Calculated properties

formula, symmetry, case, functional, remark, result, experimental value
Zn4SeTe3, Pmm2, -, DFT (PBEsol), doubtful, mean electronic relative permittivity 8.972; long-wavelength refractive index (mean over directions) 2.995, -
cubic NaSbF6, No. 225, [110] axis strained uniaxially by +0.8%, DFT (PBEsol), -, mean electronic relative permittivity 1.750; long-wavelength refractive index (mean over directions) 1.323, -
Mg3S2Te, P3m1, -, DFT-LDA, doubtful, mean electronic relative permittivity 4.830; long-wavelength refractive index (mean over directions) 2.198, -
zinc-blende GaP, No. 216, same cell size and shape as AlP, DFT (PBEsol), -, mean electronic relative permittivity 10.77; long-wavelength refractive index (mean over directions) 3.282; birefringence (extraordinary less ordinary index) 0.000, "unstrained GaP (sphalerite, F-43m): refractive index = 3.2; unstrained GaP (zincblende, F-43m): electronic permittivity = 9.11 (300 K, derived from refractive index data)"
monoclinic HfPtS4 (hafnium platinum sulfide), No. 10, "biaxial ε∥ = +1.6%, (100) plane", PBE+D3(BJ), doubtful, mean electronic relative permittivity 12.38; long-wavelength refractive index (mean over directions) 3.518, -
MgZnO2, Pmc21, +3% uniaxial strain along [100], r2SCAN+D3(BJ)-ATM, -, mean electronic relative permittivity 3.409; long-wavelength refractive index (mean over directions) 1.846, -
hexagonal WMoS2Se2, No. 187, -, PBE+D3(BJ), doubtful, mean electronic relative permittivity 13.06; long-wavelength refractive index (mean over directions) 3.614, -
trigonal BeZnSeTe, No. 156, -, DFT (PBEsol), doubtful, mean electronic relative permittivity 7.559; long-wavelength refractive index (mean over directions) 2.749, -
defect chalcopyrite HgGa2Se4, No. 82, -, DFT (PBE), doubtful, mean electronic relative permittivity 8.663; long-wavelength refractive index (mean over directions) 2.943, -
rhombohedral In2GaAl2P5 (indium gallium aluminum phosphide), No. 160, [1-100] axis strained uniaxially by +1.2%, DFT (PBEsol), doubtful, mean electronic relative permittivity 9.886; long-wavelength refractive index (mean over directions) 3.144, -
SrHCl, P4/nmm, -, DFT-LDA, -, mean electronic relative permittivity 3.727; long-wavelength refractive index (mean over directions) 1.931; birefringence (extraordinary less ordinary index) 0.000, -
rhombohedral ordered Sn0.75Si0.25O2, No. 148, "biaxial ε∥ = +0.8%, (0001) plane", DFT (PBEsol), doubtful, mean electronic relative permittivity 5.364; long-wavelength refractive index (mean over directions) 2.316, -